Formula  Symmetry  Case  Functional  Remark  Result
amorphous In-Ga-Zn oxide (In:Ga:Zn = 1:3:6)  -  O atom (bonded to 1 In and 3 Zn; 2.94 Å from the defect) at interstitial H (charge -1; as H on metal; nearest metals In at 1.8 Å, Zn at 1.9 Å, Zn at 2.5 Å, Zn at 3.0 Å and Zn at 3.0 Å)  LAK on r2SCAN geometries  such values missed their lab check; a learned potential made the glass; usually not the lowest form at this charge  ¹⁷O quadrupolar coupling constant C_Q 1.88 MHz
WF6 on clean Nb(110)  -  molecular adsorption, coverage 0.81 nm⁻²  rev-vdW-DF2  partly dissociated, with a bond stretched by over 18%; at best metastable, as a reacted form is lower in r2SCAN+rVV10  length of the shortest adsorbate-to-surface W-Nb bond 2.83 Å
silicon nitride Si-N scission by OH⁻ with N(CH3)4⁺ (aqueous, cluster model Si(OH)2F-NHSiH3)  -  with 3 extra water molecules treated explicitly, 1 mol L⁻¹ preassembled etchant, via an associative pathway  r2SCAN-D4/SMD//B3LYP-D4  this method missed its lab check  ΔG(TS4) vs. separated reactants (Si–N cleavage, 25 °C) -6.7 kJ mol⁻¹; ΔG of the product complex vs. separated reactants (25 °C) -57.4 kJ mol⁻¹
clean β-Ga2O3(010) surface  -  etch step PF3(g) → F (on 2 Ga) + PF2 (on 1 Ga and 1 O), with the surface's Ga-O parted (PF3 breaking its P-F bond), 1.37 nm² surface cell  RPBE//r2SCAN+rVV10  not checked against measurements; the surface is metastable, as it has a lower form  ΔE_rxn from isolated reactants to product -1.96 eV
GaN  P63mc, No. 186  recoiling Ga atom, wurtzite, coordinated by 4 N, 192-atom supercell at 0 K, recoil direction about 3° from [000-1] and 69° from the direction to a bonded neighbor, impact parameter 0.2 Å with the N atom 3.2 Å ahead, single trajectory at a recoil energy of 51.4 eV  RPBE on r2SCAN geometries  not checked against measurements  trajectory's peak potential energy above that of the defect-free crystal 39.78 eV
a shorted capacitor of polar (Pca21) ZrO2 (111) between Ru(0001) electrodes  -  6 cation planes thick, hcp Ru strained to fit the film, abrupt single-domain model, polarization counted from cubic fluorite, with 1/2 F added for each outermost cation at its top interface, polarized away from the top interface  LDA on r2SCAN+rVV10 geometries  not checked against measurements  shift in the top-electrode electron injection barrier, referenced to the stoichiometric interface 0.07 eV
Ru(0001), with a quarter layer of O in hcp hollows (2×2)  -  Zn atom (in C2H5Zn; bonded to C, and to 3 Ru of the surface) of reacted ZnEt2 (split into C2H5Zn (on Ru) and C2H5 (on Ru)), coverage 0.57 per nm²  r2SCAN on r2SCAN+rVV10 geometries  other products may be lower  initial-state Bader charge of Zn (no core hole) 0.58 e; Bader atomic charge q(Zn) in the core-hole final state, hole charge counted 0.90 e; Bader electron gain ΔN of the adsorbate in response to core ionization (overestimates the transferred charge) 0.72
clean Ge(001)-2×1  -  band of the Ge-B stretch of BH2 bonded to two Ge (the lower in wavenumber of 2 such; one mode per cell) at the reacting site after the step BH3(g) → BH2* + H* (at the two atoms of one dimer (bare Ge and bare Ge)), 2.6 nm² cell  GGA-PBEsol  other bonds also changed, which the equation doesn't show; the product may have lower forms  average length of the stretching bonds 2.137 Å
amorphous In-Ga-O with In:Ga = 1:2  -  O atom (bonded to 1 In and 2 Ga; 2.82 Å from the defect) at an O vacancy holding two H (charge +2; as one H on metal and a hydroxyl; the missing O was bonded to 2 Ga; nearest metals Ga at 1.8 Å, Ga at 2.0 Å, Ga at 2.7 Å, In at 3.3 Å and In at 3.5 Å)  LAK on r2SCAN geometries  such values missed their lab check; a learned potential made the glass  ¹⁷O quadrupolar coupling constant C_Q 4.35 MHz
bare GaP(110)  -  etch step *Ga + *PH2 + HBr(g) → *Ga-Br + PH3(g) (HBr turning PH2 into PH3; once the site has reacted with 2 HBr), 1.25 nm² cell  r2SCAN+rVV10  not checked against measurements  adsorption energy E_ads prior to reaction, with negative values for exothermic adsorption -0.56 eV; overall reaction energy, separated reactants to separated products 0.52 eV; ΔE (separated reactants → separated products, best site) -0.88 eV; energy change from the separated reactants to the products as adsorbed, desorption not included -0.49 eV
(111)-oriented polar orthorhombic HfO2 (space group Pca2_1) between short-circuited (0001)-oriented ruthenium electrodes  -  6 cation planes thick, hcp Ru strained to fit the film, abrupt single-domain model, polarization counted from cubic fluorite, with 1/2 O added for each outermost cation at its top interface, at the bottom electrode  LDA on r2SCAN+rVV10 geometries  the same calculation in r2SCAN+rVV10 missed its lab check; includes any change in the interface's bonding  electron barrier with polarization pointing away from the electrode minus that with it pointing toward the electrode -0.10 eV
a-HfO2 surface, F surface density 6.7 nm⁻²  -  etch step *HfF4 + HCl(g) → *HfF4-Cl + H (on 1 O), where Cl is shared with Hf (HCl splitting its H-Cl bond), initial bond lengths at one Hf site: Hf–O 1.96, 2.03, 2.03 Å, Hf–F 2.16, 2.18, 2.25, 2.43 Å, cell area 1.19 nm²  ωB97M-V//r2SCAN+rVV10  not checked against measurements; a barrierless path may exist; a higher saddle may lie on the way; one patch of a glass that a learned potential made; one site of one small amorphous model; other bonds change too; the product isn't quite the equation's; the saddle covers only a later part of the step; the saddle covers only part of the step; the saddle may be that of another motion; the surface is metastable, as it has a lower form  barrier height for the reverse reaction 0.59 eV
gas-phase ion-pair formation e⁻ + W(NtBu)2(NMe2)2 → W(NtBu)2(NMe2)⁻ + NMe2⁺ (rearranged) + e⁻  -  -  r2SCAN-D4//ωB97X-D3(BJ)  not checked against measurements  thermochemical threshold at 0 K 8.44 eV
amorphous In-Ga-O with In:Ga = 2:1  -  O atom (bonded to 2 In and 1 Ga; 3.69 Å from the defect) at interstitial H (charge -1; as a hydroxyl; nearest metals Ga at 2.5 Å, In at 2.7 Å, In at 2.8 Å, In at 3.0 Å and In at 3.1 Å)  r²SCAN  not checked against measurements; a learned potential made the glass; it may ionize in a larger cell; metals trap two of the electrons, and in HSE06 such forms are almost never as stable as charge +1; includes a lasting rearrangement of the glass; without the cell's charged background, about 0.2 eV higher per unit of positive charge; with the core hole its sign may differ  initial-state oxygen 1s core-electron binding energy minus its mean value in the film without defects -0.52 eV; initial-state O 1s core-level binding energy shift relative to the same atom in the defect-free structure -0.35 eV
single Re adatom on clean MgO(100)  -  -  transition-state theory on r2SCAN+rVV10  this method missed its lab check on barriers; assumes that the spin changes freely along the path  single-path hopping rate in the most favourable direction at 25 °C 37000 s⁻¹; single-path hopping rate in the most favourable direction at 100 °C 1.5e+06 s⁻¹; single-path hopping rate in the most favourable direction at 250 °C 1e+08 s⁻¹; single-path hopping rate in the most favourable direction at 400 °C 1e+09 s⁻¹
Mo(110), with half a layer of O in threefold hollows (2×1)  -  surface Mo atom (bonded to O and 10 Mo, and to Co of the adsorbate; 1.1 Å below the adsorbate-free surface's top heavy atom) beside reacted dicobalt hexacarbonyl tert-butylacetylene (rearranged), coverage 0.55 per nm²  r2SCAN+rVV10  other products may be lower  Mo-O bond distance 2.07 Å; shortest Mo–Mo bond length 2.59 Å; length of the longest molybdenum–molybdenum bond 3.25 Å; distance from surface Mo to the bonded Co atom of the adsorbate 2.88 Å
the aqueous oxidation of the Ge-H bond of GeH2(SiH3)-H (a cluster model of SiGe) by H2O2 with NH3  -  3 further explicit waters, etchant at 1 mol/L, its parts already together, one-step oxidation  ωB97M-V/SMD//B3LYP-D4  this method missed its lab check; B3LYP-D4 and ωB97M-V disagree, so the saddle may be misplaced; probably too high, as this functional overestimates saddles with a long O-O bond; ωB97M-V's barriers for Ge and SiGe are far above those from measured etch rates  ΔG‡(25 °C, largest rise from reactants or any earlier minimum) 159.9 kJ mol⁻¹; per-bond log10 TST rate (rate in s⁻¹) for 1 M preassociated etchant at T = 25 °C -15.2
Pt2Al3  P-3m1, No. 164  N at a vacancy of Pt near Pt on Al's site, replacing one 1a Al atom  r²SCAN  -  displacement of the N atom from the nearest ideal Pt lattice site 1.29 Å
Ti(N(CH3)2)3Cp adsorbed on Si-terminated C54-TiSi2(111) precovered with 17.6 Ti per nm²  -  surface cell area 1.82 nm²  r2SCAN+rVV10//rev-vdW-DF2  the same calculation in rev-vdW-DF2 missed its lab check on clean surfaces; it binds differently on the clean surface  shift in adsorption energy vs. the clean surface (positive if weaker) -2.42 eV
ZnO  -  Cu dopant on a Zn site paired with a Na dopant on a Zn site (Cu_Zn–Na_Zn), charge -1, spin 1/2, about Cs symmetry, nucleus: O with 3 Zn at 1.96 to 1.98 Å and 1 Cu at 1.99 Å, 1.99 Å from the atom with the most spin  HSE06  -  smallest-magnitude principal value of the ¹⁷O hyperfine tensor -0.29 MHz; ¹⁷O principal hyperfine coupling constant (middle by magnitude) 0.74 MHz; largest-magnitude principal value of the ¹⁷O hyperfine tensor -13.8 MHz; core-polarisation term of the isotropic ¹⁷O HFCC 3.35 MHz
gaseous Cr(CO)4(PMe3)  -  name: tetracarbonyl(trimethylphosphine)chromium  B2GP-PLYP-D3(BJ)//ωB97X-D3(BJ)  not checked against measurements; the double hybrid and the other functionals disagree; this method's vertical and adiabatic electronic energies are in an impossible order, so at least one is poor  vertical IP 8.11 eV
MgZn7Se8  F-43m  Bi on Se's site, an ordered alloy, on the 16e site with 4 Zn neighbours at a mean 2.47 Å  DD-RSH-CAM  -  nearest-neighbour Bi–Zn distance, charge state 0 2.62 Å; displacement of Bi from the lattice site in charge state 0 0.10 Å; nearest-neighbour Bi–Zn distance, charge state -1 2.57 Å; displacement of Bi from the lattice site in charge state -1 0.01 Å
amorphous In-Zn-O with In:Zn = 2:1  -  O atom (bonded to 2 In and 2 Zn; 3.34 Å from the defect) at interstitial H (charge -1; as H on metal; nearest metals Zn at 1.7 Å, In at 1.9 Å, Zn at 2.8 Å, Zn at 3.0 Å and Zn at 3.4 Å)  LAK on r2SCAN geometries  such values missed their lab check; a learned potential made the glass; usually not the lowest form at this charge; includes a lasting rearrangement of the glass  ¹⁷O quadrupolar coupling constant C_Q 4.42 MHz
SiHI2 adsorbate on a tetragonal WSi2(112) slab with Si termination and a pre-existing Br adlayer of 6.4 atoms nm⁻²  -  surface cell area 1.24 nm²  optB88-vdW//rev-vdW-DF2  the same calculation in rev-vdW-DF2 missed its lab check on clean surfaces; the surface itself rearranges; the layer rearranges into a higher form than its reference, and a lower one may exist; the layer has a lower arrangement that the search missed  formation energy E_f with respect to gaseous HI, SiH4 and H2 -1.67 eV
antipolar Pbca phase of HfO2 with Lu substituted on 6.25% of the cation sites and 1.56% of the O sites vacant for charge compensation  -  in-plane cell vectors of the polar phase's (001) plane scaled by 0% biaxial strain, own orientation of lowest energy, one special quasi-random Hf30Lu2O63 cell  GGA-PBEsol  not checked against measurements  total energy relative to the ferroelectric orthorhombic (Pca2_1) film -11.1 meV per formula unit
amorphous In-Ga-Zn-O (In:Ga:Zn = 10:1:1)  -  O atom (bonded to 3 In and 1 Zn; 3.64 Å from the defect) at an O vacancy (charge +2; the missing O was bonded to 3 In; nearest metals In at 1.8 Å, In at 2.4 Å, In at 2.5 Å, In at 3.2 Å and In at 3.3 Å)  LAK on r2SCAN geometries  such values missed their lab check; a learned potential made the glass  ¹⁷O quadrupolar coupling constant C_Q 3.09 MHz
zircon-type HfSiO4  -  Ti dopant on a Hf site paired with an O vacancy (Ti_Hf–V_O), charge 0, atom: O with 1 Si at 1.66 Å, 1 Ti at 2.06 Å and 1 Hf at 2.22 Å, 2.1 Å from the defect  HSE06 ΔSCF on r2SCAN geometries  such values missed their lab check  O 1s core-level shift relative to the perfect crystal 0.09 eV
monoclinic ZrO2  P21/c, No. 14  Rh dopant on a Zr site (Rh_Zr), charge -2, spin 1/2, about C1 symmetry, nucleus: Zr with 7 O at 1.98 to 2.27 Å, 3.26 Å from the atom with the most spin  PBEsol on HSE06 geometries  this charge is never the stable one  net spin within the atom's Voronoi cell 0.004 electrons
amorphous Ga-Zn-O with Ga:Zn = 1:5  -  Zn atom (bonded to 4 O; to 5 O without the defect; 2.37 Å from the defect) at an O vacancy (charge +2; the missing O was bonded to 1 Ga and 3 Zn; nearest metals Zn at 2.3 Å, Zn at 2.4 Å, Zn at 2.5 Å, Ga at 3.1 Å and Zn at 3.4 Å)  LAK on r2SCAN geometries  such values missed their lab check; a learned potential made the glass; includes a lasting rearrangement of the glass  ⁶⁷Zn quadrupolar coupling constant C_Q 20.2 MHz
low quartz (SiO2)  -  Re dopant on a Si site (Re_Si), charge 0, spin 1/2, about C2 symmetry, nucleus: O with 2 Si at 1.61 Å, 4.25 Å from the atom with the most spin, mean of 2 alike  r2SCAN on HSE06 geometries  in a test radical the isotropic part was over 25% off the all-electron value  isotropic part of the ¹⁷O hyperfine tensor -0.81 MHz; anisotropic ¹⁷O hyperfine coupling constant b (A∥ = a + 2b) -0.24 MHz
4H-SiC  P63mc  Be on Si's site next to Ga on Si's site, 4H polytype, charge 0, spin 1/2, on the hexagonal site of Si and the hexagonal site of Si, about C1 symmetry, nucleus: C with 4 Si at 1.87 to 1.91 Å, 3.06 Å from the atom with the most spin  HSE06  not fully relaxed; probably depends on the cell's size  ¹³C Fermi contact term a 7.95 MHz; dipolar part of the ¹³C hyperfine interaction, (A∥ − A_iso)/2 6.91 MHz; net spin within the atom's Voronoi cell 0.063 electrons; PAW-sphere s spin population of the atom 0.002 electrons; l = 1 component of the spin population in the atom's PAW sphere 0.039 electrons
cubic (zinc-blende) ZnS(110) with H2S adsorbed two-thirds molecularly and one-third dissociatively as SH and H, at one molecule per surface Zn site  -  band of the wag of SH2 bonded to Zn (mixed with the rock of SH2 bonded to Zn; the 2nd highest in wavenumber of 3 such; one mode per cell) at the reacting site after the step S-H* + MoO2Cl2 → S-MoO2Cl* + HCl, cell area 1.2 nm²  r2SCAN+rVV10  the product may have lower forms  harmonic vibrational frequency 546 cm⁻¹; harmonic frequency with H replaced by D 396 cm⁻¹